## Ta3O6N [Cm, no. 8], oxygen vacancy defect (VO), Wyck. 2a, frac. coords. 0.97 0 0.57, most defect-favoring growth limit
r2SCAN with HSE06 band edges results
remark: further charges may be stable; By its imaginary polar vibration the perfect crystal would distort at 0 K, and these numbers are for the undistorted form
defect formation energy ΔHD,q (q = +2, EF = EV): -4.19 eV
defect formation energy ΔHD,q (q = +1, EF = EV): -0.88 eV
defect formation energy ΔHD,q (q = 0, EF = EV): 2.44 eV

## Nd5Ga3 [I4/mcm, no. 140], (110)-oriented surface, Ga-terminated, with Nd4Ga2 beneath
DFT (r2SCAN) results
vacuum work function: 3.64 eV

## Ca2PdAl3 [P6_3/mmc, no. 194], (10-11)-oriented surface, Al-terminated, with Pd beneath and, on the other side, Ca-terminated, with Ca and 2 Al beneath
DFT (r2SCAN) results
average surface energy: 1.11 J/m^2
average isotropic surface stress (positive = tensile): 1.1 N/m

## Ta1−xNbx (x = 0.5) [Im-3m, no. 229], randomly mixed alloy
DFT (r2SCAN) results
average first-neighbour Ta–Ta interatomic distance: 2.87 angstrom
average Ta–Nb nearest-neighbor distance: 2.86 angstrom
average first-neighbour Nb–Nb interatomic distance: 2.85 angstrom